Simulation summary

compound & case & functional & remark & result \\
\hline
amorphous InGaZnO$_4$ (a-InGaZnO$_4$) & Ga atom (bonded to 4 O; 3.32 Å from the defect) at an O vacancy (charge 0; the missing O was bonded to 1 In and 3 Zn; nearest metals Zn at 1.6 Å, Zn at 1.8 Å, In at 1.9 Å, Zn at 2.5 Å and Ga at 3.3 Å) & r²SCAN & not checked against measurements; a learned potential made the glass; with the core hole its sign may differ & Ga 1s binding energy shift in the initial-state approximation, relative to the Ga mean in the pristine film -0.35 eV; initial-state Ga 1s core-level shift (CLS) from the same atom's binding energy in the pristine structure 0.01 eV \\
aqueous Ga(OH)$_2$(H$_2$O)-NHGa(OH)$_2$(H$_2$O) + Cl⁻ reaction (Ga–N cleavage, GaN cluster model) & 3 extra explicit H2O, [etchant] = 1 M, incoming ligand coordinates to the metal first & ωB97M-V/SMD//B3LYP-D4 & this method missed its lab check; the metal has fewer neighbors than in many solids, so may react far more easily than its film; the metal may hold too few waters; ωB97M-V's barriers on metals are below measured ones; forms with a further bridge, which can be much lower, were left out & gas-phase electronic contribution to the activation free energy at 25 °C 55.8 kJ/mol; solvation contribution to the Gibbs free energy of activation (implicit solvent, 25 °C) 4.2 kJ/mol; zero-point energy contribution to the Gibbs free energy of activation at 25 °C -7.5 kJ/mol; finite-temperature enthalpy correction to the Gibbs free energy barrier (without ZPVE) at 25 °C -0.5 kJ/mol; entropy term (-TΔS) of the free energy barrier at 25 °C 1.3 kJ/mol \\